DFT results

compound; space group; method; result
La2Rh4AuGe3; P-4m2; r2SCAN meta-GGA; "bare Drude plasma energy 3.52 eV; unscreened plasma energy (minimum over polarisation directions) 2.14 eV; lowest-energy plasmon 13.38 eV; −ε′/ε″ (633 nm) 0.01; solar absorptivity of the opaque material 43 %; daylight transmission at 10 nm thickness 26 %"
NbPt2; Immm; r2SCAN meta-GGA; "bare Drude plasma energy 6.35 eV; unscreened plasma energy (minimum over polarisation directions) 3.82 eV; lowest-energy plasmon 12.64 eV; solar absorptivity of the opaque material 40 %; daylight transmission at 10 nm thickness 18 %; width of the hyperbolic frequency range 0.00 eV"
Sn4PdSr; Cmcm; r2SCAN meta-GGA; "bare Drude plasma energy 4.66 eV; unscreened plasma energy (minimum over polarisation directions) 4.39 eV; lowest-energy plasmon 12.84 eV; −ε′/ε″ (633 nm) 0.77; solar absorptivity of the opaque material 29 %; daylight transmission at 10 nm thickness 22 %"
Pd3RhTe2; Ibam; r2SCAN meta-GGA; "bare Drude plasma energy 3.88 eV; unscreened plasma energy (minimum over polarisation directions) 3.31 eV; lowest-energy plasmon 14.54 eV; −ε′/ε″ (633 nm) 0.34; solar absorptivity of the opaque material 41 %; daylight transmission at 10 nm thickness 32 %"
Al5Co2Y; Immm; r2SCAN meta-GGA; "bare Drude plasma energy 4.28 eV; unscreened plasma energy (minimum over polarisation directions) 3.63 eV; lowest-energy plasmon 16.07 eV; solar absorptivity of the opaque material 43 %; daylight transmission at 10 nm thickness 25 %; width of the hyperbolic frequency range 0.00 eV"
Ga16Rh3Y4; P4/mmm; r2SCAN meta-GGA; "bare Drude plasma energy 2.97 eV; unscreened plasma energy (minimum over polarisation directions) 2.09 eV; lowest-energy plasmon 14.69 eV; −ε′/ε″ (633 nm) 0.00; solar absorptivity of the opaque material 41 %; daylight transmission at 10 nm thickness 16 %"
Ga2CuPd2Mg; P-3m1; r2SCAN meta-GGA; "bare Drude plasma energy 7.95 eV; unscreened plasma energy (minimum over polarisation directions) 7.70 eV; lowest-energy plasmon 13.91 eV; −ε′/ε″ (633 nm) 0.77; solar absorptivity of the opaque material 27 %; daylight transmission at 10 nm thickness 41 %"
Zn4Au5Ag; P4/mmm; r2SCAN meta-GGA; "bare Drude plasma energy 8.55 eV; unscreened plasma energy (minimum over polarisation directions) 7.73 eV; −ε′/ε″ (633 nm) 2.2; solar absorptivity of the opaque material 17 %; daylight transmission at 10 nm thickness 36 %; width of the hyperbolic frequency range 0.00 eV"
ZnNi5; Cmmm; r2SCAN meta-GGA; "bare Drude plasma energy 5.51 eV; unscreened plasma energy (minimum over polarisation directions) 5.23 eV; lowest-energy plasmon 11.22 eV; −ε′/ε″ (633 nm) 0.67; solar absorptivity of the opaque material 29 %; daylight transmission at 10 nm thickness 23 %"
AgHf2Sc; Pmma; r2SCAN meta-GGA; "bare Drude plasma energy 3.14 eV; unscreened plasma energy (minimum over polarisation directions) 2.54 eV; lowest-energy plasmon 14.09 eV; solar absorptivity of the opaque material 42 %; daylight transmission at 10 nm thickness 23 %; width of the hyperbolic frequency range 0.00 eV"
AlFe4Nb; F-43m; r2SCAN meta-GGA; "bare Drude plasma energy 3.19 eV; lowest-energy plasmon 19.11 eV; solar absorptivity of the opaque material 40 %; daylight transmission at 10 nm thickness 18 %; mean ε2 over 800–2500 nm (interband only, no Drude term) 46"
Zn2Pt2CaSr; P-3m1; r2SCAN meta-GGA; "bare Drude plasma energy 5.01 eV; unscreened plasma energy (minimum over polarisation directions) 3.22 eV; lowest-energy plasmon 6.97 eV; −ε′/ε″ (633 nm) 0.24; solar absorptivity of the opaque material 43 %; daylight transmission at 10 nm thickness 33 %"